Calculated properties

When the exchange reaction WBr5(g) + GeH4(g) → WHBr4(g) + GeH3Br(g) is calculated with PBE0-D3(BJ)//ωB97X-D3(BJ) (remark: not checked against measurements; strong spin-orbit coupling is left out), the reaction enthalpy ΔH_r (298 K) is 3.2 kJ/mol. We ran r2SCAN on an extra La atom in amorphous SiOₓ with x = 1.75 (charge +2, mean over cells' lowest sites) (remark: the glass is a bond-switching model) and found that its total magnetic moment is 1 μ_B. We ran HSE06 on r²SCAN geometries on an O atom (bonded to 3 Ga; 3.70 Å from the defect) at an O vacancy with one H 2.4 Å away (charge -1; as H on metal; the missing O was bonded to 4 Ga; the metals nearest to the vacant site are Ga at 1.2 Å, Ga at 1.5 Å, Ga at 3.2 Å, Ga at 3.4 Å and Ga at 3.4 Å) in amorphous Ga2O3 (remark: such values missed their lab check; a learned potential made the glass; metals trap two of the electrons) and found that its C_Q(¹⁷O) is 5.82 MHz. We ran r²SCAN ΔSCF on r²SCAN+rVV10 geometries on a C atom (bonded to H and 2 C, and to Ir of the surface; C-C 1.44 to 1.48 Å, C-surface Ir 2.21 Å) of intact adsorbed (1,3-cyclohexadiene)(methylcyclopentadienyl)iridium on clean Ir(111) (coverage 0.98 per nm²) (remark: not checked against measurements; partly dissociated, with a bond stretched by over 18%) and found that its core-level C 1s binding-energy shift (relative to C bonded to H, 2 C and Ir in gaseous Ir(MeCp)(chd), 1.42, 1.43 and 2.27 Å from its heavy neighbours, after adding the adsorbate-free surface's work function) is -0.34 eV, its initial-state part of the C 1s shift (relative to C bonded to H, 2 C and Ir in gaseous Ir(MeCp)(chd), 1.42, 1.43 and 2.27 Å from its heavy neighbours, after adding the adsorbate-free surface's work function) is 2.03 eV and its final-state (screening) part of the C 1s shift (relative to C bonded to H, 2 C and Ir in gaseous Ir(MeCp)(chd), 1.42, 1.43 and 2.27 Å from its heavy neighbours, after adding the adsorbate-free surface's work function) is -2.37 eV.